First-principles data

1. Os (space group P6₃/mmc), titanium diffusion via vacancies, substituting for Os, as a complex with a vacant Os site: PBEsol on r2SCAN geometries (remark: the same calculation in r2SCAN missed its lab check on differences between solutes) activation energy for diffusion including vacancy formation, thermal equilibrium vacancies 6.63 eV, diffusion activation energy at constant vacancy concentration 3.15 eV
2. Ti (space group P63/mmc), dissolved Sb: optB86b-vdW on r2SCAN geometries (remark: the same calculation in r2SCAN missed its lab check on differences between solutes) equilibrium vacancy-mechanism diffusion activation energy Q, measured from its lowest-energy site 2.57 eV
3. cubic In₂O₃, defect pair of a molybdenum atom occupying an indium lattice site and a fluorine interstitial defect, lowest-energy configuration for each charge state: DFT (r2SCAN) (remark: not checked against measurements) Ω_rel at q = 0 1.4 Å3
4. shorted metal-ferroelectric-metal structure of Pca2_1 Hf₀.₅Zr₀.₅O₂(001) with Ti-terminated TiN(111) as top and bottom electrodes, 8 cation planes thick, ordered alloy, rock-salt TiN strained to fit the film, abrupt single-domain model, polarization counted from cubic fluorite, polarized from bottom to top, with one added H atom between cation planes 6 and 7 from the bottom, one per 79 Å², neutral cell: PBEsol with a finer k-mesh on r2SCAN+rVV10 geometries (remark: not checked against measurements; the film became distorted at an interface) defect formation energy of the additional H, from H₂ at 0 K, without corrections -0.15 eV
5. Ni3Si (space group Pm-3m), Ge migration by the interstitial mechanism: DFT (r2SCAN) Bader charge of Ge in the lowest-energy configuration 0.24 e, m_Ge, lowest-energy state 0 μB, relaxation volume in the lowest-energy state 22.6 Å3, shortest Ge-Ni distance in the lowest-energy state 2.36 Å, shortest Ge-Si distance in the lowest-energy state 2.54 Å
6. bare (0001) surface of β-Si₃N₄ in a reconstructed form, one impact of a neutral 25 eV Ar atom, incidence along the surface normal, lateral distance 0.67 Å to the N atom 0.5 Å below the top and 1.64 Å to the Si atom 0.9 Å below the top, slab temperature 0 K: r2SCAN molecular dynamics (remark: not checked against measurements; one trajectory, not a mean) Ar kinetic energy after reflection 3.43 eV, fraction of incident energy retained by the reflected Ar 13.7 %, outgoing angle of the reflected argon atom with respect to the surface normal 27 deg, change in flight direction of the Ar projectile on reflection 153 deg
7. gas-phase dissociative ionization e⁻ + VCp(OH) → V(OH) + Cp⁺ + 2 e⁻: CCSD(T)//ωB97X-D3(BJ) (remark: not checked against measurements) reaction threshold energy from thermochemistry at 0 K 13.30 eV
8. rutile TiO2 with 4 V for Ti and 1 Ti vacancy in 16 formula units, lowest arrangement found, stress-free, space group C2, the ideal rutile cell's axes a ≤ b, single domain at 0 K and fixed strain: DFT (LDA) (remark: the same calculation in r2SCAN+rVV10 missed its lab check; a very soft mode makes the permittivity uncertain along one axis; functionals disagree on how polar it is; the cell is polar, so this may be a frozen ferroelectric's response; undoped rutile TiO2 comes out much too soft) mean static dielectric constant ε0 293, εs along a 351, static relative permittivity along the b axis 351, static dielectric constant along c 177
9. amorphous In-Ga-Zn oxide (In:Ga:Zn = 1:1:2), Ga atom (with a share of the trapped electrons; neighbours O at 1.89, 1.91 and 1.92 Å; nearest metal Zn at 2.45 Å; 3.36 Å from the defect) at interstitial H (charge -1; as a hydroxyl; nearest metals Zn at 2.5 Å, Zn at 2.6 Å, Ga at 2.7 Å, In at 2.9 Å and Zn at 3.0 Å): LAK ΔSCF on r2SCAN geometries (remark: not checked against measurements; a learned potential made the glass; metals trap two of the electrons, and in HSE06 such forms are almost never as stable as charge +1; includes a lasting rearrangement of the glass; without the cell's charged background, about 0.2 eV higher per unit of positive charge) Ga 2p chemical shift in binding energy, referenced to the average of all Ga sites in the defect-free film -0.64 eV
10. O_3≡Si• defect near the SiO₂/Si(001) interface (model 3), 3.6 Å into the amorphous SiO2 from interface 2, total charge 0, reaction: Si• + HF → Si-F + H: r2SCAN+rVV10 (remark: one path at one site in one model; not checked against measurements) total-energy change from separated reactants to separated products -1.10 eV
11. polar orthorhombic (Pca21) ZrO₂ with Sc on 6.25% of the cation sites and Cl on 3.12% of the anion sites, fully relaxed, one Zr₃₀Sc₂O₆₂Cl₂ SQS, uniform switching through the tetragonal P4_2/nmc structure: DFT (LDA) (remark: not checked against measurements) ferroelectric switching barrier 54.8 meV per formula unit, energy of the switched state relative to the initial state, with the dopant sites unchanged 19.6 meV per formula unit, half of the polarisation reversal 2P_s along the c-axis 54.3 μC/cm2
12. rearranged form of amorphous SiO2 with free OH, then modified (added HF: 5.5 per nm²), recoil ejection of SiF2 from the surface, kick along the outward normal to the group SiF2 as a whole, which has 2 Si-O bonds to the surface and whose Si lies 2.10 Å below the highest atom, 1.45 nm² cell at 0 K, one trajectory after a recoil of 19.89 eV, the departing fragment being the kicked atoms with any ligands that hung on them, less any that have broken away: r2SCAN molecular dynamics (remark: a learned potential made the glass) kinetic energy of the departing fragment along the surface normal at t = 72.84 fs 2.52 eV, kinetic energy of the departing fragment along the surface normal at t = 95.34 fs 1.40 eV, kinetic energy of the departing fragment along the surface normal at t = 119.34 fs 1.10 eV, kinetic energy of the departing fragment along the surface normal at t = 152.34 fs 0.87 eV